Computed values

Task: estimate the DFT-r2SCAN result for an O atom (bonded to 3 In and 1 Ga; 3.96 Å from the defect) at interstitial H (charge -1; as H on metal; nearest metals In at 1.8 Å, In at 1.9 Å, Zn at 2.7 Å, Zn at 3.4 Å and In at 3.4 Å) in non-crystalline In–Ga–Zn oxide with [In]:[Ga]:[Zn] = 5:1:3 (remark: such values missed their lab check; a learned potential made the glass; usually not the lowest form at this charge; includes a lasting rearrangement of the glass).
Answer: quadrupole coupling C_Q of ¹⁷O -3.14 MHz and field-gradient asymmetry η 0.79

Q: What does DFT-HSE06 give for Ag on Si's site next to interstitial H in diamond cubic Si [Fd-3m] (charge 0, spin 1, about C3v symmetry, nucleus: Si with 4 Si at 2.34 to 2.36 Å, 3.71 Å from the atom with the most spin, mean of 9 alike) (remark: not fully relaxed; the isotropic part lacks core polarization)?
A: The principal ²⁹Si hyperfine value (smallest in size) is -7.47 MHz, the principal ²⁹Si hyperfine value (middle in size) is -7.77 MHz and the principal ²⁹Si hyperfine value (largest in size) is -13.5 MHz.

Task: estimate the transition-state theory on rev-vdW-DF2//r²SCAN+rVV10 result for the reaction N-H* + Al(NMe2)3 → N-Al(NMe2)2* + HNMe2 (first ligand exchange) on β-Si3N4(0001) with 6.0 NH2 and 6.0 NH per nm² (1.50 nm² cell) (remark: r2SCAN+rVV10 missed its lab check on barriers; the products lie above the transition state).
Answer: log10 of the rate constant of crossing the barrier in s⁻¹ (from the adsorbed state, 100 °C) 6.3, log10 of the rate constant of crossing the barrier in s⁻¹ (from the adsorbed state, 200 °C) 7.5, log10 of the rate constant of crossing the barrier in s⁻¹ (from the adsorbed state, 300 °C) 8.4 and log10 of the rate constant of crossing the barrier in s⁻¹ (from the adsorbed state, 400 °C) 9.0

Q: What does DFT-r2SCAN give for polar orthorhombic (Pca21) HfO2 with Ce on 12.5% of the cation sites ((111) film at +2% biaxial strain, one quasi-random Hf28Ce4O64 cell, uniform polarization reversal with the polar and spacer layers swapping roles) (remark: not checked against measurements)?
A: The energy of the reversed state relative to the start, with the dopants left in place is 6.4 meV per formula unit and the spontaneous polarization (half the charge switched along c) is 41.4 μC/cm².